DFT results

| Formula | Space group | Theory | Voigt–Reuss–Hill shear modulus [GPa] | Modulus of elasticity (Hill average) [GPa] | Maximum zone-centre vibrational frequency of the computational cell [cm⁻¹] | Energy relative to the ordered Fm-3m structure [meV per atom] | Poisson's ratio (Hill) | Longitudinal sound speed in the polycrystalline material [km/s] |
|---|---|---|---|---|---|---|---|---|
| Li2CaSi | Pm-3m, #221 | MACE-MPA-0 (machine-learned potential) | 16.43 | 42.11 | 451.4 | 226.0 | 0.281 | 5.662 |